When SrGaN (space group P4/nmm) (under uniaxial strain of -2% in the [100] direction) is calculated with MACE-MPA-0 (machine-learned potential), the E<sub>strained</sub> − E<sub>unstrained</sub> is 1.832 meV/atom and the σ (uniaxial, tension positive) is -1.527 GPa.